DFT results

- amorphous GaZnO_x (Ga/Zn = 1/1), 90 O atoms, melt-quench model no. 3, without defects: r2SCAN meta-GGA (remark: such values missed their lab check; a learned potential made the glass) mean size of the quadrupole coupling C_Q of ¹⁷O (over all) 4.23 MHz, mean size of the quadrupole coupling C_Q of ¹⁷O (over the 63 bonded to 3 metals) 4.95 MHz, mean size of the quadrupole coupling C_Q of ¹⁷O (over the 27 bonded to 4 metals) 2.55 MHz
- amorphous In-Ga-Zn oxide (In:Ga:Zn = 10:1:1), 105 O atoms, defect-free, quenched sample 7: r2SCAN meta-GGA (remark: such values missed their lab check; a learned potential made the glass) mean size of the quadrupole coupling C_Q of ¹⁷O (over all) 3.12 MHz, mean size of the quadrupole coupling C_Q of ¹⁷O (over the 42 bonded to 3 metals) 4.36 MHz, mean size of the quadrupole coupling C_Q of ¹⁷O (over the 62 bonded to 4 metals) 2.32 MHz